## Bi3 Ga1 Te6 (P2₁/c)
r²SCAN+rVV10 results
volume: 35 Å³/atom

## YMn2GaZr2N6 (Cm)
DFT-r2SCAN results
calculated band gap: 1.6 eV

## O12 Rh1 Y6 (R-3)
DFT-r2SCAN results
bulk modulus: 153 GPa

## gammas-lithium iron silicate
r²SCAN+U results
largest atomic moment: 3.33 μB
magnetisation: 0.00 T
lead of parallel spins over the best other order: -5 meV per magnetic atom

## Hf3 N3 Y1 (R3m)
DFT-r2SCAN results
formation energy: -1.7 eV/atom

## AgGaS₂ (silver thiogallate) (I4/mcm)
DFT-HSE06 results
calculated least direct gap: 1.97 eV
measured: AgGaS2 (I-42d): band gap 2.73 eV (direct)

## Al1 Mn6 Nb2 Ti3 (P-3m1)
anisotropic Eliashberg theory in PBEsol results
superconducting temperature by anisotropic Eliashberg theory: 4.7 K

## Ge5 Mn6 Si1 Ta3 Ti3 (Pm)
DFT-r2SCAN results
magnetic moment: 0.9 μB/atom

## Fe1 Mn1 Ru4 Sn2 (P4/mmm)
DFT-r2SCAN results
magnetic moment: 0.0 μB/atom

## Mn₃P₂ (manganese(II) phosphide) (C2/m)
r²SCAN+rVV10 results
density: 5.64 g/cm³
cohesive energy: 4.07 eV/atom
states at Fermi level: 0.464 per eV per atom
measured: Mn3P2 (phase not stated): density 5.12 g/cm³ (291 K)

## Cu3 Gd1 O3 (P2/c)
r²SCAN+rVV10 results
magnetic moment: 0.0 μB/atom

## Ca5 P4 V1 (P2₁/m)
DFT-r2SCAN results
density: 2.69 g/cm³
energy above competing phases: 110 meV/atom
cohesive energy: 4.02 eV/atom